Crystal, Case, Functional, Remark, Result
unpassivated silicon (100) in the p(2×2) tilted-dimer structure, "surface Si atom (bonded to 3 Si, and to Si of the adsorbate; 0.3 Å below the adsorbate-free surface's top heavy atom) beside reacted SiH2Cl2 (split into ClH2Si (on Si) and Cl (on Si)), adsorbate coverage of 0.85 per nm²", r2SCAN ΔSCF on r2SCAN+rVV10 geometries, "its lab check passed, but had no case like this; other products may be lower", "Si 2p3/2 binding energy (referenced to the vacuum level of the adsorbate-free surface, calibrated to one measured line) 104.42 eV; ΔBE(Si 2p3/2) vs. the substrate peak 0.17 eV; initial-state component of the Si 2p3/2 binding energy shift with respect to the substrate line 0.06 eV; final-state relaxation term in BE(Si 2p3/2) − BE(substrate Si 2p3/2) 0.11 eV"
"clean (010)-oriented NiSi surface (Pnma convention, b shorter than a and c)", "surface Si atom (bonded to 4 Ni and Si, and to Si of the adsorbate; 0.1 Å above the adsorbate-free surface's top heavy atom; one of 2 alike) beside reacted SiH3 (split into SiH2 (on Ni and Si) and H (on Si)), adsorbate coverage of 0.89 per nm²", r2SCAN ΔSCF on r2SCAN+rVV10 geometries, "its lab check passed, but had no case like this; the thin slab distorts; the surface is metastable, as it has a lower form; other products may be lower", "EB(Si 2p3/2) (EF = 0, calibrated to one experimental line) 98.98 eV; ΔBE(Si 2p3/2) vs. the substrate peak -0.59 eV; initial-state component of the Si 2p3/2 binding energy shift with respect to the substrate line -0.58 eV; final-state relaxation term in BE(Si 2p3/2) − BE(substrate Si 2p3/2) -0.01 eV"
dried a-SiO2 slab with a free OH coverage of 1.4 nm⁻² and strained Si exposed at the surface, "surface Si atom (bonded to 4 O, and to O of the adsorbate; 1.1 Å below the adsorbate-free surface's top heavy atom; one of 2 alike) beside intact adsorbed Hf(OMe)4, adsorbate coverage of 0.69 per nm²", r2SCAN ΔSCF on r2SCAN+rVV10 geometries, "its lab check passed, but had no case like this; one small patch, and a learned potential made the glass; the surface is metastable, as it has a lower form; at best metastable, as a reacted form is lower", "Si 2p3/2 binding energy (referenced to the vacuum level of the adsorbate-free surface, calibrated to one measured line) 109.17 eV; ΔBE(Si 2p3/2) vs. the substrate peak 0.36 eV; initial-state component of the Si 2p3/2 binding energy shift with respect to the substrate line 0.61 eV; final-state relaxation term in BE(Si 2p3/2) − BE(substrate Si 2p3/2) -0.25 eV"
clean Si-Co-Si trilayer-terminated CoSi2(111), "surface Si atom (bonded to 3 Co and 2 Si, and to B of the adsorbate; level with the adsorbate-free surface's top heavy atom) beside reacted B2H6 (split into B2H5 (on Co and Si) and H (on Co)), adsorbate coverage of 0.91 per nm²", RPBE ΔSCF on r2SCAN+rVV10 geometries, "its lab check passed, but had no case like this; other products may be lower", "EB(Si 2p3/2) (EF = 0, calibrated to one experimental line) 98.97 eV; ΔBE(Si 2p3/2) vs. the substrate peak -0.53 eV"
bare β-Si3N4(0001), "surface Si atom (bonded to 3 N, and to N of the adsorbate; 0.1 Å below the adsorbate-free surface's top heavy atom) beside the adsorbed product of the step Hf(NEtMe)4 → Hf(NEtMe)3* + NEtMe*, coverage 0.67 per nm²", HSE06 ΔSCF on r2SCAN+rVV10 geometries, "its lab check passed, but had no case like this; the surface is metastable, as it has a lower form; the product may have lower forms", "Si 2p3/2 binding energy (referenced to the vacuum level of the adsorbate-free surface, calibrated to one measured line) 106.18 eV; ΔBE(Si 2p3/2) vs. the substrate peak -0.63 eV"